Calculated properties

According to r2SCAN meta-GGA, the (001) surface of NbP2S8 (P-4n2) (ending in 2 S over P, from the bulk band edges) has an ionization potential of 5.66 eV.
At the HSE06 hybrid DFT level, Ga$_{\mathrm{i}}$ in ordered In$_{0.25}$Ga$_{0.75}$N (P3m1, #156) shows a (3+/+) CTL above the VBM of 1.68 eV and a (3+/+) CTL below the CBM of 0.18 eV.